First-principles data

compound & system & theory & remark & harmonic wavenumber [cm⁻¹] & ν̃_harm with H replaced by ²H [cm⁻¹] \\
\hline
otherwise H-terminated Si(110) & band of the bend of SiH bonded to two Cl and Si (the higher in wavenumber of 2 such; one mode per cell) at the reacting site after the step SiH2Cl2(g) → SiHCl2* + H* (at two bonded surface atoms (bare Si and bare Si)), cell covering 1.3 square nanometres & r2SCAN+rVV10 & the product may have lower forms & 795 & 584 \\